DFT results

formula & space group & system & theory & remark & electronic DOS in a window of about ±0.2 eV centered on the Fermi energy [states/eV per atom] \\
\hline
iron nickel boride FeNiB$_{2}$ & Pmn2$_{1}$ & (010) slab, d$_{slab}$ = 5.2 Å & r2SCAN & doubtful & 0.668 \\
fluorite-type CoSi$_{2}$(110) surface & - & d$_{slab}$ = 3.8 Å & LDA & - & 0.617 \\